Relaxed structures from a DFT study of an ordered monolayer of the phosphonic acid C11H23O3P (R-PO(OH)2 → RPO3H* + ½ H2, R = undec-10-enyl) on bare W(110)

They can include metastable forms, forms that only their symmetry keeps from distorting, and reference structures, such as a clean host or a free molecule. Many lattices were held, and may come from another functional. Learned potentials proposed many of the starting structures, and made any amorphous part.

A slab (11 C, 22 H, 3 O, 1 P and 12 W atoms), relaxed in rev-vdW-DF2 with the first 6 atoms held:
49
Lattice="0.9126 5.1624 0 -3.6504 2.5812 0 0 0 42" pbc="T T F"
W -1.825 1.291 1
W -2.738 3.872 1
W 0 3.872 1
W 0 0 3.235
W -0.913 2.581 3.235
W -1.825 5.162 3.235
W -2.737 3.874 5.49
W 0.002 3.874 5.483
W -0.913 6.451 5.473
W -3.648 2.583 7.663
W -0.917 2.572 7.673
W -1.832 5.158 7.727
O -1.04 2.534 9.884
O -1.867 4.981 9.91
O -3.519 2.913 10.037
H -0.575 1.073 10.108
P -2.063 3.549 10.397
C -2.007 3.511 12.199
H 0.16 3.682 12.228
H -2.13 2.448 12.476
H -2.89 4.045 12.593
H -0.685 5.173 12.641
C -0.708 4.077 12.79
C -0.577 3.738 14.276
H -0.616 2.636 14.399
H -2.07 6.465 14.375
H -0.175 0.207 14.831
H -1.457 4.128 14.825
C 0.7 4.266 14.928
C -2.827 6.46 16.402
H -1.585 1.485 16.509
H -2.85 5.355 16.492
H -2.462 2.939 16.997
H -0.066 4.242 16.954
C -2.474 1.833 17.071
C -1.429 6.586 18.537
H -1.419 5.48 18.611
H -0.188 1.645 18.666
H -1.093 3.092 19.122
H -2.326 6.914 19.097
C -1.09 1.988 19.209
C -0.975 1.602 20.692
H -0.038 5.658 20.769
H -2.439 4.462 20.907
H -1.878 1.937 21.232
C 0.246 2.178 21.342
C 0.235 3.022 22.378
H -0.705 3.343 22.84
H -2.493 6 22.808

A slab (11 C, 22 H, 3 O, 1 P and 12 W atoms), relaxed in rev-vdW-DF2 with the first 6 atoms held:
49
Lattice="0.9126 5.1624 0 -3.6504 2.5812 0 0 0 42" pbc="T T F"
W -1.825 1.291 1
W -2.738 3.872 1
W 0 3.872 1
W 0 0 3.235
W -0.913 2.581 3.235
W -1.825 5.162 3.235
W -1.824 1.291 5.459
W -2.734 3.874 5.496
W -0.004 3.867 5.497
W -2.736 7.741 7.587
W -1.803 5.172 7.735
W -0.932 2.564 7.76
O -0.803 2.384 9.877
O -1.9 5.268 9.891
H -0.566 4.828 10.6
P 0.421 2.87 10.662
O 0.235 4.393 11.068
H -2.79 3.494 11.835
C -3.031 4.514 12.18
H -1.494 1.633 12.554
H -2.134 4.908 12.692
C -0.584 1.892 13.126
H -0.76 2.892 13.564
H 0.695 5.031 13.762
C -0.362 0.859 14.234
H -1.54 5.74 14.742
H -3.064 3.668 14.76
C -0.58 5.934 15.26
H -1.617 1.751 15.763
H -0.207 3.871 15.797
C -0.337 4.847 16.307
H 0.626 5.044 16.818
H -2.406 4.498 16.851
C -1.445 4.725 17.354
H -0.964 2.686 17.92
H -1.591 5.703 17.852
C -1.152 3.661 18.413
H -0.209 3.921 18.933
H -3.182 3.125 18.968
C -2.261 3.501 19.453
H -2.518 4.493 19.868
H -1.594 1.565 20.207
C -1.853 2.566 20.599
H -0.921 2.976 21.041
C -2.88 2.435 21.684
H -3.346 3.368 22.027
H -1.864 5.497 21.972
C -2.317 6.448 22.271
H 0.605 3.835 23.085

A slab (11 C, 22 H, 3 O, 1 P and 12 W atoms), relaxed in rev-vdW-DF2 with the first 6 atoms held:
49
Lattice="0.9126 5.1624 0 -3.6504 2.5812 0 0 0 42" pbc="T T F"
W -1.825 1.291 1
W -2.738 3.872 1
W 0 3.872 1
W 0 0 3.235
W -0.913 2.581 3.235
W -1.825 5.162 3.235
W -2.737 3.873 5.49
W 0.001 3.872 5.484
W -0.913 6.451 5.474
W -3.647 2.58 7.665
W -0.918 2.569 7.674
W -1.833 5.156 7.727
O -1.046 2.528 9.905
O -1.866 4.975 9.903
O -3.524 2.909 10.014
H -0.585 1.064 10.1
P -2.072 3.547 10.397
C -2.091 3.567 12.203
H -2.407 6.953 12.347
H -1.108 3.948 12.54
H -2.838 4.33 12.493
H -1.61 1.492 12.645
C -2.426 2.213 12.842
C -2.674 2.332 14.348
H -3.47 3.084 14.521
H -3.053 5.766 14.474
H -1.771 2.733 14.848
H -1.365 5.426 14.87
C -2.17 6.176 15.004
C -2.5 6.313 16.491
H -0.133 1.991 16.591
H 0.343 4.481 16.617
H -2.105 4.256 17.039
H -1.623 6.727 17.028
C -2.922 4.997 17.145
C 0.359 2.559 18.621
H -0.912 0.807 18.733
H -0.467 3.29 18.724
H -2.879 3.084 19.169
H -2.439 5.578 19.177
C -0.048 1.239 19.275
C -0.404 1.39 20.762
H -1.237 2.116 20.85
H -0.756 4.749 20.948
H -3.198 4.407 21.307
C 0.103 5.26 21.404
C 0.711 4.699 22.452
H -2.994 2.595 22.936
H 0.373 3.751 22.876

A slab (22 C, 44 H, 6 O, 2 P and 28 W atoms), relaxed in rev-vdW-DF2 with the first 14 atoms held:
102
Lattice="4.563 10.3248 0 -3.6504 2.5812 0 0 0 42" pbc="T T F"
W -1.825 1.291 1
W -2.738 3.872 1
W 0 3.872 1
W -0.913 6.453 1
W 1.825 6.453 1
W 0.913 9.034 1
W 3.65 9.034 1
W 0 0 3.235
W -0.913 2.581 3.235
W -1.825 5.162 3.235
W 0.913 5.162 3.235
W 0 7.744 3.235
W 2.738 7.744 3.235
W 1.825 10.325 3.235
W -1.822 1.29 5.469
W -2.734 3.874 5.502
W 0.002 3.876 5.498
W -0.917 6.455 5.459
W 1.822 6.45 5.499
W 0.908 9.031 5.503
W 3.652 9.034 5.483
W -3.649 2.581 7.649
W 0.916 5.162 7.61
W -0.923 2.556 7.688
W 2.748 7.756 7.693
W 1.824 10.326 7.666
W -1.814 5.181 7.756
W -0.016 7.734 7.758
O -1.026 2.518 9.869
O -1.822 4.973 9.911
O 0.18 7.868 9.935
O 2.753 7.92 9.905
O 1.562 10.119 10.047
H 0.618 10.523 10.109
H -0.475 1.162 10.236
O -3.455 2.961 10.291
P 1.453 8.534 10.432
P -1.97 3.565 10.475
H 0.537 3.75 11.854
C -1.603 3.621 12.238
H -0.232 5.297 12.19
C 1.504 8.515 12.238
H 3.646 8.857 12.291
C -0.218 4.236 12.501
H 1.502 7.451 12.537
H 2.685 10.313 12.497
H -1.654 2.581 12.612
H 0.563 8.957 12.613
H -2.397 4.186 12.758
C 2.737 9.247 12.786
H -1.325 6.804 13.648
C 0.184 4.109 13.97
H 1.565 5.773 14.024
H 1.403 11.94 14.187
H 0.173 3.038 14.262
C 1.558 4.698 14.29
C 2.912 9.133 14.3
H -0.376 0.546 14.475
H -0.579 4.595 14.608
H 2.922 8.065 14.594
H 2.046 9.586 14.822
C 4.21 9.799 14.757
H 0.438 7.234 15.497
C 1.941 4.54 15.762
H -0.333 8.787 15.838
H -1.561 2.115 16.018
H -1.721 6.046 16.03
C -0.346 7.714 16.114
C 0.86 12.26 16.25
H -2.385 3.647 16.323
H 1.164 5.013 16.394
H 0.874 11.191 16.538
C -2.367 2.579 16.621
H 3.696 10.142 16.839
H 2.154 7.727 17.362
C 0.006 7.572 17.595
H 1.353 9.267 17.687
H 0.127 2.664 17.816
H 0.015 6.499 17.872
C 1.351 8.195 17.964
C -2.01 2.477 18.103
H -0.693 4.197 18.125
H -0.795 8.03 18.208
H -1.98 1.412 18.409
C -0.668 3.132 18.428
H -2.811 2.943 18.708
H 0.23 10.817 19.248
C 1.685 8.053 19.455
H -1.75 5.77 19.623
H 1.664 6.975 19.711
C 3.023 8.626 19.814
C -0.286 3.036 19.912
H 0.899 8.534 20.065
H -0.297 1.967 20.2
C 1.066 3.617 20.197
H -1.049 3.537 20.535
C 3.237 9.558 20.747
H 4.243 9.923 20.969
C 1.32 4.598 21.067
H -1.316 7.552 21.23
H 2.415 9.978 21.334
H 0.522 5.056 21.661

A slab (22 C, 44 H, 6 O, 2 P and 28 W atoms), relaxed in rev-vdW-DF2 with the first 14 atoms held:
102
Lattice="-9.1259 2.5812 0 -0.9126 -5.1624 0 0 0 42" pbc="T T F"
W -2.738 -3.872 1
W -9.126 -1.291 1
W -6.388 -1.291 1
W -3.65 -1.291 1
W -0.913 -1.291 1
W -7.301 1.291 1
W -4.563 1.291 1
W -7.301 -2.581 3.235
W -4.563 -2.581 3.235
W -1.825 -2.581 3.235
W -8.213 0 3.235
W -5.476 0 3.235
W -2.738 0 3.235
W 0 0 3.235
W -5.474 -3.865 5.495
W -2.746 -3.861 5.484
W -9.12 -1.3 5.483
W -6.395 -1.292 5.493
W -3.653 -1.284 5.477
W -0.913 -1.297 5.484
W -7.292 1.278 5.49
W -9.12 2.573 7.597
W -7.333 -2.598 7.745
W -4.576 -2.555 7.696
W -1.823 -2.581 7.66
W -8.22 -0.002 7.747
W -5.449 -0.005 7.652
W -2.7 0.02 7.718
O -7.438 -2.874 9.926
O -8.079 0.153 9.934
O -2.575 0.214 9.865
O -4.485 -2.536 9.953
O -5.482 0.005 9.954
H -1.171 -3.351 10.111
O -1.988 -2.787 10.113
H -5.359 -0.964 10.185
P -3.424 -3.53 10.422
P -6.806 0.864 10.402
H -1.516 -0.448 11.958
C -3.469 -3.728 12.218
C -6.749 0.837 12.205
H -5.964 -1.195 12.259
H -4.503 -4.053 12.44
H -5.858 1.424 12.489
H -7.629 1.394 12.573
H -3.316 -2.75 12.708
H -7.669 -1.07 12.69
C -1.561 0.366 12.705
H -1.456 -4.362 12.761
C -6.69 -0.571 12.814
H -0.919 -2.096 13.685
H -2.982 -0.634 13.981
C -1.951 -0.233 14.057
H -5.513 -2.567 14.253
C -6.275 -0.548 14.287
H -5.298 -0.034 14.375
C -1.013 -1.354 14.504
H -9.121 1.637 14.659
H -1.989 0.556 14.834
H -7.157 -2.434 14.891
C -6.163 -1.944 14.898
H -6.989 0.063 14.871
H -9.539 -1.323 15.383
H -2.491 -2.478 15.615
C -1.476 -2.063 15.777
H -4.809 -3.963 16.237
C -9.659 -0.6 16.215
C -5.599 -1.953 16.319
H -4.61 -1.455 16.323
H -8.651 -0.178 16.392
H -1.579 -1.326 16.597
C -5.463 -3.36 16.899
H -5.538 1.301 16.882
H -6.244 -1.34 16.978
H -8.144 1.981 17.051
H -1.999 -4.349 17.301
C -0.991 -3.922 17.47
C -9.154 -2.454 17.881
H -8.144 -2.033 18.037
H -3.159 -0.228 18.225
C -4.908 -3.39 18.323
H -1.103 -3.205 18.307
H -3.932 -2.869 18.355
H -7.603 0.096 18.73
H -4.818 -0.159 18.832
C -3.84 0.356 18.875
H -5.584 -2.818 18.988
H -0.582 -0.991 19.006
C -8.68 1.978 19.156
C -7.773 0.842 19.52
H -9.649 -2.466 19.994
C -3.318 0.323 20.318
H -3.231 -4.372 20.371
C -7.167 0.681 20.7
H -4.21 -1.631 20.835
C -3.273 -1.061 20.894
H -6.521 -0.177 20.901
H -3.991 0.948 20.939
C -2.208 -1.635 21.462
H -7.306 1.397 21.516
H -1.253 -1.11 21.552
H -2.254 -2.644 21.876

A slab (22 C, 44 H, 6 O, 2 P and 28 W atoms), relaxed in rev-vdW-DF2 with the first 14 atoms held:
102
Lattice="-9.1259 2.5812 0 -0.9126 -5.1624 0 0 0 42" pbc="T T F"
W -2.738 -3.872 1
W -9.126 -1.291 1
W -6.388 -1.291 1
W -3.65 -1.291 1
W -0.913 -1.291 1
W -7.301 1.291 1
W -4.563 1.291 1
W -7.301 -2.581 3.235
W -4.563 -2.581 3.235
W -1.825 -2.581 3.235
W -8.213 0 3.235
W -5.476 0 3.235
W -2.738 0 3.235
W 0 0 3.235
W -5.484 -3.866 5.504
W -2.731 -3.875 5.47
W -9.105 -1.307 5.485
W -6.399 -1.275 5.499
W -3.669 -1.271 5.487
W -0.913 -1.295 5.474
W -7.287 1.285 5.493
W -4.559 -2.566 7.607
W -1.851 -2.567 7.589
W -0.013 -0.007 7.643
W -8.243 -0.026 7.713
W -2.718 0.024 7.736
W -7.277 -2.614 7.755
W -5.476 -0.003 7.798
O -8.588 -0.179 9.827
O -0.88 -4.98 9.929
O -7.511 -2.533 9.909
H -3.386 -2.461 9.861
O -5.23 -0.152 9.931
O -2.677 0.156 9.919
H -1.816 -4.766 10.222
P -8.627 -1.61 10.373
P -3.905 -0.486 10.623
O -3.661 -2.066 10.764
H -5.591 -3.145 11.972
H -0.483 -2.102 11.966
C -8.683 -1.469 12.164
H -7.646 -1.203 12.435
C -3.907 0.018 12.357
H -1.565 -3.324 12.645
H -8.889 -2.458 12.607
H -2.845 0.23 12.583
C -9.645 -0.377 12.664
H -5.836 0.932 12.748
C -4.77 1.228 12.737
H -4.18 -0.866 12.958
H -1.013 -0.514 13.81
H -6.123 -1.434 13.903
H -4.191 -3.077 14.034
C -5.249 -3.404 14.108
C -9.272 0.104 14.066
H -8.213 0.431 14.051
C -1.011 -1.322 14.569
C -6.089 -2.25 14.65
H -2.064 -1.653 14.661
H -7.138 -2.581 14.783
H -9.315 -0.736 14.786
H -4.339 0.931 14.845
H -2.36 -3.97 15.655
H -4.514 -1.345 15.823
H -6.468 0.265 15.77
H -8.607 2.172 15.792
C -0.529 -0.754 15.903
C -5.557 -1.69 15.97
C -2.299 -4.765 16.425
C -6.396 -0.54 16.528
H -2.427 0.044 16.573
H -5.5 -2.502 16.721
H -0.498 -1.561 16.66
H -7.435 -0.89 16.691
H -2.688 -2.213 17.525
H -0.742 -3.801 17.581
C -1.777 -4.17 17.732
H -7.656 -3.159 17.653
H -4.813 0.4 17.664
C -5.847 0.038 17.831
C -2.648 -3.034 18.267
H -3.691 -3.388 18.381
C -6.698 1.178 18.39
H -0.785 0.197 18.498
H -7.743 0.834 18.52
H -5.763 -0.765 18.588
H -1.109 -2.155 19.508
H -3.003 -0.444 19.481
H -6.044 -3.116 19.606
C -2.162 -2.487 19.618
H -7.963 -1.413 19.591
C -6.184 1.719 19.733
C -3.001 -1.345 20.109
C -7.919 -2.298 20.242
H -2.162 -3.301 20.364
H -6.175 0.905 20.48
C -3.75 -1.367 21.214
C -8.607 -2.293 21.387
H -4.357 -0.51 21.515
H -9.202 -1.432 21.696
H -3.778 -2.246 21.865
H -7.68 2.009 22.063

A slab (11 C, 22 H, 3 O, 1 P and 16 W atoms), relaxed in rev-vdW-DF2 with the first 8 atoms held:
53
Lattice="3.6504 5.1624 0 -3.6504 2.5812 0 0 0 42" pbc="T T F"
W -1.825 1.291 1
W 0.913 1.291 1
W 0 3.872 1
W 2.738 3.872 1
W 0 0 3.235
W -0.913 2.581 3.235
W 1.825 2.581 3.235
W 0.913 5.162 3.235
W -1.825 1.295 5.466
W -2.738 3.868 5.469
W 0.007 3.881 5.514
W 2.731 3.864 5.513
W -3.639 2.59 7.61
W -0.925 2.566 7.624
W -1.849 5.119 7.74
W 0.936 5.205 7.774
O 1.746 2.617 9.913
O 1.024 5.079 9.885
H -1.203 3.955 10.521
P 0.957 3.738 10.625
O -0.538 3.234 10.813
H 0.074 6.638 11.637
H 2.968 5.633 11.885
C 1.639 3.961 12.27
C 3.031 4.609 12.298
H 1.662 2.962 12.745
H 0.912 4.563 12.845
H -1.623 2.138 13.227
H -2.366 3.712 13.491
C -0.081 7.22 13.73
C -2.343 2.674 13.874
H -0.056 6.186 14.129
H 2.857 5.186 14.378
H 0.264 2.74 14.879
H -0.475 4.327 15.121
C -1.853 2.674 15.322
C -0.466 3.288 15.505
H -1.839 1.633 15.702
H -2.582 3.214 15.958
H 2.125 3.404 16.493
H 1.358 4.972 16.76
C 0.012 3.289 16.957
C 1.388 3.93 17.131
H 0.033 2.251 17.341
H -0.727 3.825 17.585
H 0.389 6.682 18.115
C 1.884 3.928 18.584
C -0.406 7.121 18.734
H 1.916 2.879 18.939
H 1.161 4.456 19.233
C -0.107 0.403 19.536
H -2.742 3.383 19.599
H -0.866 0.877 20.166

A slab (11 C, 22 H, 3 O, 1 P and 16 W atoms), relaxed in rev-vdW-DF2 with the first 8 atoms held:
53
Lattice="-5.4756 0 0 -0.9126 -5.1624 0 0 0 42" pbc="T T F"
W -5.476 -3.872 1
W -2.738 -3.872 1
W -3.65 -1.291 1
W -0.913 -1.291 1
W -4.563 -2.581 3.235
W -1.825 -2.581 3.235
W -2.738 0 3.235
W 0 0 3.235
W -5.47 -3.881 5.484
W -2.751 -3.859 5.489
W -3.645 -1.294 5.488
W -0.914 -1.294 5.494
W -0.917 -5.15 7.598
W -3.658 -5.157 7.737
W -1.806 -2.606 7.653
W -4.569 -2.556 7.753
O -4.546 -2.183 9.881
O -2.732 -0.237 9.901
H -2.417 -3.581 10.155
O -2.067 -2.653 10.261
P -3.267 -1.567 10.455
H -5.253 -4.476 11.697
H -0.093 -0.516 12.103
C -3.532 -1.266 12.21
C -4.569 -0.141 12.394
H -2.559 -0.97 12.64
H -3.847 -2.201 12.706
H -0.751 -2.806 13.244
C -5.505 -4.76 13.822
H -2.023 -3.906 13.781
C -0.986 -3.581 14
H -4.482 -4.436 14.098
H -4.853 -0.403 14.536
H -1.644 -1.003 14.862
C -0.924 -2.973 15.401
H -2.911 -2.114 15.395
H -5.36 -2.647 15.608
C -1.871 -1.791 15.606
H -1.142 -3.753 16.155
H -3.463 -4.389 16.501
C -1.803 -1.195 17.011
H -3.805 -0.36 17.015
H -0.769 -0.851 17.215
C -2.769 -0.032 17.229
H -2.007 -1.988 17.755
H -4.378 -2.606 18.185
C -3.613 -4.627 18.654
H -2.567 -4.315 18.85
C -4.528 -3.459 18.862
H -2.937 -0.259 19.384
C -5.497 -3.392 19.78
H -0.655 -2.509 19.883
H -5.682 -4.218 20.474

A slab (11 C, 22 H, 3 O, 1 P and 16 W atoms), relaxed in rev-vdW-DF2 with the first 8 atoms held:
53
Lattice="3.6504 5.1624 0 -3.6504 2.5812 0 0 0 42" pbc="T T F"
W -1.825 1.291 1
W 0.913 1.291 1
W 0 3.872 1
W 2.738 3.872 1
W 0 0 3.235
W -0.913 2.581 3.235
W 1.825 2.581 3.235
W 0.913 5.162 3.235
W -1.823 1.291 5.486
W 0.911 1.292 5.459
W -0.001 3.87 5.498
W -0.914 6.448 5.508
W -0.909 2.581 7.603
W -3.636 2.599 7.69
W 0.923 5.172 7.678
W 1.806 2.559 7.766
O 0.934 5.308 9.872
O -1.638 5.251 9.963
O 3.373 4.914 10.051
H 2.411 5.288 10.097
P -0.355 5.915 10.438
H -1.78 1.414 11.982
C -0.182 5.9 12.236
H -2.886 2.668 12.516
H -0.048 4.843 12.529
H 2.527 3.669 12.697
C 1.019 6.765 12.662
H -0.196 2.173 13.658
C 1.495 6.536 14.096
H 1.795 5.477 14.226
C -0.975 2.286 14.44
H -1.308 3.341 14.385
H 0.666 6.709 14.809
H 1.587 2.86 15.33
C -0.351 2.021 15.809
H -0.005 0.971 15.86
C 0.817 2.958 16.123
H 0.465 4.007 16.076
H -1.125 2.125 16.595
H -0.236 6.103 17.04
C 1.458 2.7 17.486
H -1.838 4.234 17.538
H 2.274 4.697 17.705
C -1.034 6.23 17.798
H 0.687 2.789 18.276
H -2.033 1.592 18.865
C -0.443 6.02 19.201
H -0.127 4.961 19.293
C 0.723 6.919 19.482
H 2.42 3.602 19.96
C -2.914 2.73 20.396
H -2.038 3.365 20.546
H -0.131 0.344 21.034

A slab (11 C, 22 H, 3 O, 1 P and 16 W atoms), relaxed in rev-vdW-DF2 with the first 8 atoms held:
53
Lattice="5.4756 0 0 -1.8252 5.1624 0 0 0 42" pbc="T T F"
W 0.913 1.291 1
W 3.65 1.291 1
W 0 3.872 1
W 2.738 3.872 1
W 0 0 3.235
W 2.738 0 3.235
W -0.913 2.581 3.235
W 1.825 2.581 3.235
W 0.91 1.288 5.498
W 3.64 1.298 5.47
W 0.009 3.863 5.488
W 2.741 3.873 5.497
W 5.456 0.012 7.6
W -0.906 2.586 7.744
W 1.858 2.572 7.678
W 0.899 5.152 7.723
O 0.705 4.953 9.943
O 1.812 2.661 9.966
O -0.77 2.762 9.968
H 1.868 1.7 10.221
P 0.471 3.515 10.424
H 2.591 4.453 11.907
C 0.651 3.527 12.225
H 0.888 2.494 12.539
H 3.2 0.379 12.56
C 1.763 4.509 12.638
H -0.319 3.782 12.687
H 0.429 0.298 13.609
C 2.328 4.266 14.037
H 2.814 3.271 14.065
C 5.169 0.179 14.43
H 4.653 1.158 14.509
H 1.514 4.229 14.786
H 2.16 1.112 15.253
H -0.863 4.076 15.64
C -1.385 5.05 15.73
C 1.453 0.972 16.095
H 0.926 1.941 16.207
H 3.366 4.926 16.557
H 3.951 1.909 16.91
H 0.952 4.873 17.254
C 2.236 0.67 17.373
C 3.229 1.771 17.738
H 2.696 2.737 17.837
H 1.531 0.513 18.21
H 0.318 2.698 18.595
H 4.505 0.513 18.952
C 3.995 1.493 19.041
C -0.473 2.561 19.344
H 3.279 1.405 19.878
C -0.492 3.358 20.416
H 0.262 4.133 20.57
H 4.212 3.258 21.186
